formula	system	theory	remark	ε(+1/0) − E_VBM, a-InGaZnO4 [eV]
Zn on Si's site near the interface of amorphous SiO2 on amorphous InGaZnO4 (model 2)	1.6 Å into the amorphous SiO2 from interface 2, at a site bonded to 4 O	r2SCAN	one site in one model; a metastable level in HSE06; includes a wider rearrangement of the stack; involves a charge at which the stack's own anions bond to each other; not converged with the cell's size; the same calculation in HSE06 missed its lab check	0.44